{"compound": "ordered Sn0.6Ge0.4Se2", "space_group": "C2/m, No. 12", "system": "ultrathin sheet, 2L", "method": "PBEsol+D3(BJ)", "VBM depth below vacuum [eV]": 5.68}
{"compound": "Ru2CuAl3", "space_group": "P4/nmm, No. 129", "system": "neutral B_i, supercell of 24 atoms", "method": "DFT (PBEsol)", "electronic density of states near the Fermi level (within about 0.4 eV) [states/eV per atom]": 0.362}
{"compound": "TaW3S5Se3", "space_group": "P3m1, No. 156", "system": "Nb_W (site 1 of 3), sublattice concentration 1/9", "method": "rVV10", "ΔE_sub [eV]": -1.13}
{"compound": "Y8Sb3PTe4", "space_group": "R-3m, No. 166", "system": "neutral Sb_Y (next to 3 Sb and 3 Te), supercell of 32 atoms", "method": "DFT (r2SCAN)", "electronic density of states near the Fermi level (within about 0.4 eV) [states/eV per atom]": 0.393}
{"compound": "(110) CrPd3Au surface", "space_group": "C2/c, No. 15", "system": "8.6 Å thick film", "method": "r²SCAN+rVV10", "remark": "not the ground state", "total magnetic moment per atom [μ_B/atom]": 0.77}
{"compound": "FeCo6Ni2", "space_group": "Immm", "method": "DFT-LDA", "electronic density of states near the Fermi level (within about 0.2 eV) [states/eV per atom]": 1.204, "DOS spin polarization near EF [%]": -69.23, "largest on-site spin moment [Bohr magnetons]": 2.510}
{"compound": "Pt2SnBi", "system": "(001)-cut slab, thickness ≈ 15 Å, indexed as {10-10} in the underlying hexagonal cell, As substituted for the outermost Bi", "method": "DFT (r2SCAN)", "electron work function [eV]": 5.15}
{"compound": "TlAu3O6", "space_group": "C2/m, No. 12", "method": "hybrid DFT (HSE06)", "calculated width of the largest electronic gap close to EF [eV]": 2.438, "calculated occupied-unoccupied gap [eV]": 2.438}
{"compound": "(100) InSbSe3 surface", "space_group": "Pnma, No. 62", "system": "5.0 Å thick film", "method": "hybrid DFT (HSE06)", "E_vac − E_CBM [eV]": 4.64}
{"compound": "ordered GeS0.375Se0.5Te0.125", "space_group": "Pm, No. 6", "system": "neutral V_S (site 2 of 3), 32-atom simulation cell, with respect to the elemental phases", "method": "rVV10", "ΔEf [eV]": 2.31}
{"compound": "Sr2Pd3AlSi4", "space_group": "P-4m2, No. 115", "system": "neutral Si_Pd (5-fold site), supercell of 30 atoms", "method": "HSEsol", "electronic density of states near the Fermi level (within about 0.4 eV) [states/eV per atom]": 0.279}
{"compound": "Y6RuIn2", "space_group": "P31m, No. 157", "system": "Ge_In, sublattice concentration 1/6", "method": "DFT (PBEsol)", "ΔE_sub [eV]": -1.00}
{"compound": "CoGa2", "space_group": "Fm-3m, No. 225", "method": "DFT (r2SCAN)", "unit-cell edge length a [Å]": 5.601, "D_calc [g/cm^3]": 7.500, "mean NN distance [Å]": 2.425, "mean bond length at the Ga site for 4-fold coordination [Å]": 2.425}
{"compound": "Mn3SnN", "space_group": "Cmcm, No. 63", "method": "BEEF-vdW", "total magnetic moment per atom [μ_B/atom]": 1.28, "measured": "Mn3SnN (perovskite, Pm-3m): saturation moment per atom 0.396 μB (ferromagnetic, per Mn atom)"}
{"compound": "(101) NbCo3Al2 surface", "space_group": "P4/mmm, No. 123", "system": "10.6 Å thick film", "method": "MACE-MPA-0 (machine-learned potential)", "surface energy γ [J/m^2]": 2.40}
{"compound": "Sc8S", "space_group": "P-62m, No. 189", "method": "DFT (r2SCAN)", "V/N [Å³/atom]": 22.8}